Computed values

compound & symmetry & case & functional & remark & surface energy [J/m2] \\
\hline
PtCu(110) & Pmc2$_{1}$, #26 & film 11.4 angstroms in thickness & CHGNet 0.3.0 (machine-learned potential) & - & 1.25 \\
NbSeI(110) & F$\bar{4}$3m, #216 & film 9.4 angstroms in thickness & PET-MAD-S 1.6 (machine-learned potential) & - & 0.76 \\
Sc$_{3}$S$_{2}$(0001) & R$\bar{3}$c, #167 & film 11.7 angstroms in thickness & r2SCAN & - & 1.25 \\
Rh$_{5}$Co(10$\bar{1}$0) & P$\bar{3}$m1, #164 & film 4.6 angstroms in thickness & PET-OMat-S (machine-learned potential) & - & 2.29 \\
Ca$_{3}$Zn(010) & Pnma, #62 & film 9.9 angstroms in thickness & vdW-DF-cx & doubtful: it includes the strain energy of another functional's geometry & 0.86 \\
RhNi$_{3}$(111) & Pm$\bar{3}$m, #221 & film 8.2 angstroms in thickness & r2SCAN & doubtful: it includes the strain energy of another functional's geometry & 1.98 \\
Al$_{5}$As$_{2}$Sb$_{3}$(11$\bar{2}$0) & R3m, #160 & film 4.2 angstroms in thickness & PET-OMAD-S (machine-learned potential) & - & 0.56 \\
In$_{4}$PAs$_{3}$(100) & Pmn2$_{1}$, #31 & film 10.7 angstroms in thickness & r2SCAN+D3(BJ)-ATM+SOC & doubtful: it includes the strain energy of another functional's geometry & 0.73 \\
PtAg$_{3}$(11$\bar{2}$0) & R$\bar{3}$m, #166 & film 8.4 angstroms in thickness & EAM (force field) & - & 1.35 \\
PdSnSe$_{2}$(11$\bar{2}$0) & R$\bar{3}$m, #166 & film 7.9 angstroms in thickness & rVV10 & doubtful: it includes the strain energy of another functional's geometry & 0.64 \\
Tl$_{2}$HgSiTe$_{4}$(001) & I$\bar{4}$2m, #121 & film 14.0 angstroms in thickness & LDA & doubtful: it includes the strain energy of another functional's geometry & 0.68 \\
BiGaSe$_{3}$(010) & P2$_{1}$/m, #11 & film 11.7 angstroms in thickness & SOGGA & doubtful: it includes the strain energy of another functional's geometry & 0.28 \\
SrPtSb(11$\bar{2}$0) & P$\bar{6}$m2, #187 & film 6.8 angstroms in thickness & PET-MAD-S 1.6 (machine-learned potential) & - & 0.94 \\
CaZn$_{4}$Al$_{2}$(101) & I4/mmm, #139 & film 4.1 angstroms in thickness & optB86b-vdW & doubtful: it includes the strain energy of another functional's geometry & 1.01 \\
SrGa6 & P4/nbm & (101) surface, 7.2 Å film & HSE06 & doubtful: it includes the strain energy of another functional's geometry & 0.81 \\
Pt$_{5}$Ni(010) & Cmmm, #65 & film 5.8 angstroms in thickness & MEAM (force field) & - & 2.13 \\
CaPtCuGa$_{2}$(100) & P4/nmm, #129 & film 6.4 angstroms in thickness & SG4 & doubtful: it includes the strain energy of another functional's geometry & 1.17 \\
SrIrIn$_{2}$(001) & Cmcm, #63 & film 4.0 angstroms in thickness & MACE-MPA-0 (machine-learned potential) & - & 0.77 \\
Pt$_{3}$Pd$_{2}$Zn$_{4}$(10$\bar{1}$1) & P$\bar{3}$m1, #164 & film 10.1 angstroms in thickness & r2SCAN+rVV10+SOC & doubtful: it includes the strain energy of another functional's geometry & 1.88 \\
AlSiCN(11$\bar{2}$0) & P3m1, #156 & film 10.8 angstroms in thickness & HSEsol & doubtful: it includes the strain energy of another functional's geometry & 2.77 \\
VSn(10$\bar{1}$1) & P6/mmm, #191 & film 7.6 angstroms in thickness & HSE06 & doubtful: it includes the strain energy of another functional's geometry & 1.85 \\
NiBi$_{2}$(110) & Pa$\bar{3}$, #205 & film 4.6 angstroms in thickness & vdW-DF3-opt1 & doubtful: it includes the strain energy of another functional's geometry & 0.52 \\
MnB$_{4}$(010) & Pnnm, #58 & film 8.0 angstroms in thickness & mBEEF & doubtful: it includes the strain energy of another functional's geometry & 4.19 \\
Ta$_{3}$Al$_{2}$(100) & P4/mbm, #127 & film 6.9 angstroms in thickness & PBEsol & - & 2.84 \\